First-principles data

When ZnO (hexagonal, P63mc) with 6.25% Ti occupancy on the Zn site (2.6×10²¹ cm⁻³) (periodic array of neutral dopants, undoped r2SCAN lattice, site symmetry m, no SOC) is calculated with r2SCAN (remark: not checked against measurements; another form is close in energy, and other methods may prefer it), the E$_F$ − E$_C$ is 1.687 eV.